{"compound": "AgCdSb2O7", "space_group": "Imma, no. 74", "method": "r2SCAN", "largest atomic moment [μB]": 0.43, "magnetisation [T]": 0.00, "lead of parallel spins over the best other order [meV per magnetic atom]": -5}
{"compound": "Li2PdSb", "space_group": "F-43m, no. 216", "method": "r2SCAN+rVV10", "density [g/cm³]": 6.38, "energy above competing phases [meV/atom]": -14, "cohesive energy [eV/atom]": 3.30, "states at Fermi level [per eV per atom]": 0.31}